DFT results

* Ga2Sc2AlN5 (R3m): DFT-r2SCAN static dielectric constant 47.8
* AgInGeSe4 (I-4): DFT-PBEsol (remark: doubtful) static dielectric constant 13.2